Computed values

- ordered In$_{0.5}$Ga$_{0.25}$Al$_{0.25}$As (space group Pmm2, #25): LDA (remark: doubtful: the gap is so narrow that the bands may be inverted) hole effective mass (harmonic mean over directions) 0.056 m_0
- ordered Ge$_{0.5}$Sn$_{0.25}$Si$_{0.25}$O$_2$ (space group P1, #1), 2/2 superlattice: PBE hole effective mass (harmonic mean over directions) 3.734 m_0
- ordered Cd$_{0.25}$Mg$_{0.25}$Zn$_{0.5}$Se$_{0.5}$S$_{0.5}$ (space group P3m1, #156), 4/4 superlattice: revPBE hole effective mass (harmonic mean over directions) 0.453 m_0
- ordered Sc$_{0.5}$In$_{0.5}$BN$_2$ (space group P3m1, #156), 1/1 superlattice: PBE hole effective mass (harmonic mean over directions) 0.833 m_0
- LiAsSe2 (space group Cm): PBEsol hole effective mass (harmonic mean over directions) 0.253 m_0
- ordered In$_{0.75}$Al$_{0.25}$P (space group Cm, #8): revPBE hole effective mass (harmonic mean over directions) 0.192 m_0
- ordered Sn$_{0.25}$Ge$_{0.75}$Te$_{0.5}$Se$_{0.5}$ (space group R3m, #160), 2/2 superlattice: r2SCAN hole effective mass (harmonic mean over directions) 0.225 m_0
- AlBNP (space group P3m1, #156): RPBE hole effective mass (harmonic mean over directions) 0.399 m_0
- ordered Sn$_{0.5}$Ge$_{0.5}$Se$_{0.5}$Te$_{0.5}$ (space group Pm, #6): r2SCAN+rVV10 hole effective mass (harmonic mean over directions) 0.351 m_0
- GaCuSeS (space group P$\bar{4}$, #81), 2/2 superlattice: BLYP hole effective mass (harmonic mean over directions) 0.185 m_0
- Cs2IBr (space group Pmma), 4 + 4 superlattice: PBEsol hole effective mass (harmonic mean over directions) 0.962 m_0
- NaLiTaNbO6 (space group R3), 1 + 1 superlattice: PBEsol hole effective mass (harmonic mean over directions) 2.611 m_0
- ScTaO$_4$ (scandium tantalate) (space group Cmmm, #65): PBE hole effective mass (harmonic mean over directions) 2.156 m_0, isotropic shear modulus μ (Hill approximation) 93.89 GPa, isotropic Young's modulus in the Voigt–Reuss–Hill (VRH) scheme 241.2 GPa, maximum zone-centre phonon frequency ω$_{max}$ of the modelled cell 790.2 cm⁻¹
- SnZrS$_2$Se$_2$ (space group P222$_1$, #17), 2/2 superlattice: PBE hole effective mass (harmonic mean over directions) 1.524 m_0
- ordered ZnTe$_{0.25}$Se$_{0.25}$S$_{0.5}$ (space group Cm, #8), 1/1 superlattice: r2SCAN hole effective mass (harmonic mean over directions) 0.362 m_0
- TaCsS$_3$ (space group P6$_3$mc, #186): PBEsol (remark: doubtful: the gap is so narrow that the bands may be inverted) hole effective mass (harmonic mean over directions) 1.117 m_0
- ordered ScTa$_{0.5}$Nb$_{0.5}$O$_4$ (space group Cmmm, #65), 2/2 superlattice: PBE hole effective mass (harmonic mean over directions) 2.177 m_0
- NaLiTa2O6 (space group R3): LDA hole effective mass (harmonic mean over directions) 2.401 m_0
- ordered BaZr$_{0.5}$Ti$_{0.5}$O$_3$ (space group P4/mmm, #123), 1/1 superlattice: r2SCAN (remark: doubtful) hole effective mass (harmonic mean over directions) 1.291 m_0
- Ti2PdPtGeSi (space group Pmm2), 1 + 1 superlattice: WC hole effective mass (harmonic mean over directions) 0.787 m_0
- ordered Sn$_{0.5}$Ge$_{0.5}$S$_{0.25}$Se$_{0.75}$ (space group Pm, #6), 4/4 superlattice: GLLB-SC hole effective mass (harmonic mean over directions) 0.257 m_0
- defect chalcopyrite HgGa2S4 (space group I-4): PBE hole effective mass (harmonic mean over directions) 0.393 m_0
- In2Al2SbAsP2 (space group Pmm2), 1 + 1 superlattice: RPBE (remark: doubtful) hole effective mass (harmonic mean over directions) 0.382 m_0
- YScO$_3$ (yttrium scandate) (space group P6$_3$/mmc, #194): LDA (remark: doubtful) hole effective mass (harmonic mean over directions) 1.378 m_0
- ordered Ba$_{0.5}$Sr$_{0.5}$Cl$_2$ (space group P4/mmm, #123), 1/1 superlattice: LDA (remark: doubtful) hole effective mass (harmonic mean over directions) 0.987 m_0
- SnHfCl$_8$ (space group P2, #3), 1/1 superlattice: LDA (remark: doubtful) hole effective mass (harmonic mean over directions) 2.246 m_0
- YNbO4 (space group P21): PBE hole effective mass (harmonic mean over directions) 2.013 m_0
- MgLiNaGeO$_4$ (space group C2/m, #12), 2/2 superlattice: mBJ (remark: doubtful) hole effective mass (harmonic mean over directions) 1.671 m_0
- Ge2STe (space group Cm): LDA (remark: doubtful) hole effective mass (harmonic mean over directions) 0.070 m_0
- hexagonal Gd2O3 (space group P-3m1): RPBE+U hole effective mass (harmonic mean over directions) 0.899 m_0, maximum spin magnetic moment on a single atom 6.833 μB
- ordered GaAl$_{0.5}$In$_{0.5}$O$_3$ (space group Pm, #6), 2/2 superlattice: PBEsol (remark: doubtful) hole effective mass (harmonic mean over directions) 3.594 m_0
- Li3PSe2S2 (space group P-42m), 2 + 2 superlattice: PBE hole effective mass (harmonic mean over directions) 1.884 m_0